Calculated properties

At the HSEsol level, a LaAuO3(100) slab (P21/m) (15.3 Å thick film) shows an ionization potential of 5.25 eV.
According to r2SCAN, Br replacing Se (Br_Se) in a sheet of SnZnSSe (x_Br = 11.1%) (remark: doubtful) has a work function of 4.26 eV.
According to PBEsol, Si4AsN3O2 (P1) has a median energy of the optical transitions of 7.308 eV.
At the LDA level, a neutral Cd-on-Na antisite (Cd_Na) (site 2 of 2) in Na2CdSnCl6 (R3) (periodic cell with 30 atoms) shows a net spin moment of the cell of 1 μB and a largest spin moment on one atom of 0.689 μB.